Simulation summary

Crystal, Space group, Case, experiment, Theory, Remark, Result
nitronium nitrate (N2O5), -, P = 0.5 GPa, -, GW (G0W0@HSE06), -, calculated band gap 6.07 eV
GaB4AsSb4, Cm, -, -, PBEsol, -, calculated band gap 0.00 eV
anticotunnite Mg2Ge, -, +1.6% (001) biaxial strain, "unstrained Mg2Ge (CaF2 type, Fm-3m): band gap = 0.57 eV (indirect, optical)", SCAN, -, calculated band gap 0.00 eV
Co5AlCu, I4mm, "+1.6% equibiaxial strain in (001), other strain components zero", -, EAM (force field), doubtful: it relaxed to a cell whose proportions differ from the given one's by over 8%, "energy relative to the unstrained cell 4.499 meV/atom; mean in-plane stress, positive in tension 3.686 GPa"
chalcopyrite MgGeAs2, -, -, -, HSE06, -, volume 24.6 Å³/atom
CuH4WNTe4, I-4, -, -, LDA, -, mean electron effective mass 0.58 m_e
Hf6SnBi2, P-62m, -3% uniaxial strain parallel to [0001], -, HISS, -, calculated band gap 0.00 eV
Ca4Pt4AlCd, Pmmm, -, -, AM05, doubtful, density of states within about 0.2 eV of the Fermi level 0.354 states/eV per atom
C34H44, P-1, at 0.5 GPa, -, HISS, doubtful, hole mass (harmonic mean over directions) 6.588 m_e
Mg2Zn4S5Te, P3, -, -, AM05, -, calculated band gap 2.48 eV
Mg2PtO4, Cmmm, -, -, MACE-MPA-0 (machine-learned potential), -, bulk modulus 109 GPa
Mg2Ni10As3P, C2, -, -, PBEsol, -, density of states within about 0.4 eV of the Fermi level 0.608 states/eV per atom
Hf2Mn3Ir, R-3m, spins parallel, -, MS-B86bl, -, net magnetic moment 0.81 μB/atom
Hg3Zn4Te7, R3m, -3% (0001) biaxial strain, -, BEEF-vdW, -, volume 32.2 Å³/atom
ZrMoWO8, Cm, -1.5% uniaxial strain parallel to [010], -, HSE06, -, mean electron effective mass 0.87 m_e
Pd2Ni2SnGe, C2/m, -, -, SevenNet-0 (machine-learned potential), -, shear modulus (Hill average) 30.35 GPa; Young's modulus (Hill average) 85.30 GPa; Poisson's ratio (Hill average) 0.405; longitudinal speed of sound in a polycrystal 4.442 km/s; transverse speed of sound in a polycrystal 1.775 km/s; elastic Debye temperature 242.8 K